Simulation summary

Crystal & Symmetry & System & Method & Remark & Result \\
\hline
HF-assisted H$_{2}$O$_{2}$ oxidation of the Si-Si bond of the Si model cluster Si(SiH$_{3}$)F$_{2}$-SiH$_{3}$ in aqueous solution & - & 3 further explicit waters, etchant at 1 mol/L, its parts already together, multistep oxidation & ωB97M-V/C-PCM//B3LYP-D4 & this method missed its lab check & complexation free energy at 25 °C (reactant complex minus separated reactants) 27.6 kJ/mol; Gibbs energy of the addition intermediate at 25 °C measured from the isolated reactants 46.8 kJ/mol; ΔG(TS2) vs. separated reactants (Si–O formation, Si–Si and O–O scission, H transfer, 25 °C) 79.8 kJ/mol; Gibbs energy ΔG of the post-reactive complex relative to the reactants at infinite separation (25 °C) -531.7 kJ/mol \\
amorphous InGaZnO$_{4}$ cooled from the melt at 3 K/ps & - & Zn atom (neighbours O at 1.97, 2.02, 2.04 and 2.06 Å; nearest metal Zn at 2.80 Å; 4.6 Å from the defect) at an O vacancy (charge +1; the missing O was bonded to 1 Ga and 3 Zn; nearest metals Ga at 1.8 Å, Zn at 2.1 Å, Zn at 2.9 Å, Zn at 3.1 Å and Ga at 3.3 Å) & LAK on r²SCAN geometries & not checked against measurements; a learned potential made the glass; it may ionize in a larger cell; the isotropic part lacks core polarization; this form is never the stable one in HSE06 & ⁶⁷Zn isotropic hyperfine parameter A$_{iso}$ 13.9 MHz; smallest-magnitude ⁶⁷Zn A-tensor principal component 13.1 MHz; ⁶⁷Zn hyperfine principal value (intermediate in magnitude) 13.5 MHz; ⁶⁷Zn HFC tensor principal value of greatest magnitude 15.2 MHz \\
β-silicon nitride & P6$_{3}$/m & Sb at the Si position, charge -1, Sb relaxed off the site, like an interstitial beside a vacancy, no free-carrier scattering, averaged over directions & PBEsol (partly with r²SCAN force constants) + T-matrix and Boltzmann transport & the same calculation in r2SCAN missed its lab check on dopants that give free carriers; the defect's scattering is probably a little low; this method makes the pure crystal's conductivity far too high; a defect's relative effect may be much too large & defect concentration for a 10% reduction in lattice thermal conductivity at room temperature 2.8e+18 per cm³; defect concentration for a 50% reduction in lattice thermal conductivity at room temperature 4e+19 per cm³ \\
loss of one H from AlH$_{2}$(N(CH$_{3}$)$_{3}$)* to form AlH(N(CH$_{3}$)$_{3}$)* and H* on tungsten (110) & - & - & RPBE//rev-vdW-DF2 & - & barrier height from the adsorbed reactant to the transition state 0.11 eV \\
clean (111) surface of copper & - & surface Cu atom (bonded to 9 Cu, and to Cl of the adsorbate; 0.1 Å above the adsorbate-free surface's top heavy atom; one of 2 alike) beside intact adsorbed SbCl3, coverage 1.14 per nm² & r²SCAN on r²SCAN+rVV10 geometries & at best metastable, as a reacted form is lower & ground-state partial charge on Cu from Bader analysis 0.08 e; Bader charge on Cu in the core-hole state, including the charge of the hole 0.58 e \\
the reaction cyclo[CCCHCH(O)CHCH]* + O* → cyclo[CCCCHCH(O)CH]* + OH* on Mo(110) & - & - & r²SCAN+rVV10//rev-vdW-DF2 & not checked against measurements & surface reaction energy ΔE, each adsorbate in its own cell 1.37 eV \\
aqueous cleavage of the Si-O bond of Si(OH)3-OAs(OH)2 (a cluster model of arsenic-doped oxide) by HF with H3O⁺ & - & 3 further explicit waters, etchant at 1 mol/L, its parts already together, associative path & ωB97M-V/SMD//B3LYP-D4 & this method missed its lab check; in ωB97M-V/SMD it lies below a neighboring minimum, so is no barrier from that side & free energy of the third activated complex (H transfer) relative to the sum of the individual reactant free energies at 25 °C 32.3 kJ/mol \\
α-cristobalite SiO2(101) with 4.9 single silanols per nm² & - & C atom (in C2H4O; bonded to H, O and C, and to O of the surface) of reacted MeCHO (turned into C2H5O2 (with OH from the slab, on Si)), coverage 0.61 per nm² & r²SCAN ΔSCF on r²SCAN+rVV10 geometries & its lab check passed, but had no case like this; other products may be lower & binding energy E$_{b}$ of the carbon 1s level with respect to the vacuum level of the surface without adsorbates (calibrated to one measured line) 293.89 eV \\
an O vacancy near the interface of amorphous SiO2 on amorphous InGaZnO4 (model 2) & - & 1.8 Å into the amorphous SiO2 from interface 1, total charge 0, reaction: Si-Si + H2O → Si-OH + H-Si & HSE06 & one path at one site in one model; the bonds that change differ from those named; may include a change elsewhere in the stack; not checked against measurements & IS energy referenced to the separated reactants, neutral site and gas-phase H$_{2}$O -0.28 eV; final-state energy relative to the isolated neutral site and gas-phase H$_{2}$O -2.46 eV \\
zincblende zinc sulphide & F$\bar{4}$3m & sulfur divacancy, in its lowest form at each charge & DD-r²SCAN & not checked against measurements & lowest eigenvalue of the elastic dipole tensor in charge state +2, with the Fermi level at the VBM (positive for lattice expansion) -2.3 eV; median eigenvalue of P$_{ij}$ for q = +2 and E$_{F}$ = E$_{v}$ (positive = lattice expansion) 3.2 eV; largest eigenvalue of the defect force-dipole tensor at charge +2, with the Fermi level at the valence band edge (positive when the defect expands the lattice) 5.6 eV \\
gaseous BOF2 & - & name: difluorooxoboron & ωB97M-V//ωB97X-D3(BJ) & - & contribution of oxygen 2p atomic orbitals to the molecular orbital holding the excess electron in the relaxed anion 85 %; contribution of fluorine 2p atomic orbitals to the molecular orbital holding the excess electron in the relaxed anion 8 %; contribution of boron 2p atomic orbitals to the molecular orbital holding the excess electron in the relaxed anion 5 %; RMS radius of the excess-electron orbital in the relaxed anion 1.1 angstrom \\
hexagonal gallium(III) nitride & - & Sr at the Ga position, net spin 2 μB at charge +1 and 1 μB at charge 0 & HSE06 & - & mass-weighted atomic displacement between the relaxed +1 and 0 charge states 2.26 amu^½ Å; maximum atomic displacement between charge states +1 and 0 0.16 angstrom \\
wurtzite GaN with Er on 50% of the cation sites & - & stress-free, one quasi-random Ga24Er24N48 cell, uniform polarization reversal through the layered hexagonal structure & HSE06 on r²SCAN+rVV10 geometries & 4f levels left out & theoretical band-gap energy (at the transition state) 2.1 eV \\
PtI$_{2}$ adsorbed at the (011) face of PtSi with Si termination (axis convention b < a < c) & - & - & detailed balance with unit sticking on RPBE//rev-vdW-DF2 & the same calculation in rev-vdW-DF2 missed its lab check on binding energies & base-10 logarithm of the desorption rate constant in s⁻¹ at 200 °C -17.1; base-10 logarithm of the desorption rate constant in s⁻¹ at 300 °C -11.2; base-10 logarithm of the desorption rate constant in s⁻¹ at 400 °C -7.0 \\
CCN* → C2* + N* on the Si-terminated tetragonal WSi$_{2}$(112) surface & - & - & RPBE//rev-vdW-DF2 & not checked against measurements & surface reaction energy ΔE, each adsorbate in its own cell 0.60 eV \\
the gas-phase dissociative electron attachment e⁻ + SbOCl2 → SbOCl + Cl⁻ & - & - & r²SCAN-D4//ωB97X-D3(BJ) & not checked against measurements & thermodynamic threshold energy at 0 K -1.68 eV \\
2×1-reconstructed silicon (100) surface with each dimer capped by one OH and one H, every OH at the same end along the row & - & reaction O-H* + AlCl3 → O-AlCl2* + HCl (first ligand exchange), 1.18 nm² cell & rev-vdW-DF2//r²SCAN+rVV10 & r2SCAN+rVV10 missed its lab check on barriers & ΔE‡ relative to the adsorbed reactants 0.91 eV; ΔE$_{TS}$ (vs. separated reactants) -1.00 eV; reverse barrier from the adsorbed products 0.54 eV \\
the gas-phase dissociation GaCl3(C2H4) → GaCl2(C2H4) + Cl & - & - & ωB97M-V//ωB97X-D3(BJ) & not checked against measurements & BDE at 0 K 4.16 eV \\
monoclinic HfO2 & P21/c & Cu on Hf's site, net spin 2 μB at charge -1 and 1 μB at charge -2, in a metastable form at charge -2 & r²SCAN & the spin is unsure; such energies were too low in their lab check & E$_{em}$ for electron capture at q = -1 (vertical, if radiative) 2.18 eV; vertical electron photoionization energy of the defect in charge state -2 3.84 eV \\
amorphous oxide of In and Ga in the atomic ratio 1:1 & - & In atom (bonded to 6 O at 2.07 to 2.65 Å), defect-free, quenched sample 1 & r²SCAN & such values missed their lab check, which had only other elements; a learned potential made the glass & ¹¹⁵In NQCC (C_Q) 234 MHz; asymmetry η$_{Q}$ of the quadrupole coupling tensor 0.72 \\
wurtzite aluminum nitride & P6$_{3}$mc & Li at the Al position, in its lowest form at each charge & DD-r²SCAN & not checked against measurements & trap level E$_{t}$ − E$_{v}$ (0/-1) 1.61 eV; dε(0/-1)/dP, referenced to the VBM -5 meV/GPa; pressure coefficient of the depth of the (0/-1) charge transition level below the conduction band edge 49 meV/GPa \\
gas-phase reaction Ir(EtCp)(chd) → Ir(CH3)(chd) + cyclo[C(CH2)CHCHCHCH] & - & chd: 1,3-cyclohexadiene & RPBE//PBE0-D3(BJ) & the same calculation in ωB97M-V missed its lab check on main-group barriers & ΔH‡(298 K), single step 292.6 kJ/mol \\
O(ads) on Ru(0001) with 1.9 C5H4Et(ads) per nm² already present & - & 1.59 nm² cell & optB88-vdW//rev-vdW-DF2 & the same calculation in rev-vdW-DF2 missed its lab check on clean surfaces; the clean surface's cell may differ in width & weakening of adsorption relative to the clean surface (positive if weaker) 0.07 eV \\
splitting of chemisorbed SiBr$_{2}$I into adsorbed SiBr$_{2}$ and an iodine adatom on Si-terminated C54-type TiSi$_{2}$(111) & - & - & RPBE//rev-vdW-DF2 & not checked against measurements & surface reaction energy ΔE, each adsorbate in its own cell -0.19 eV \\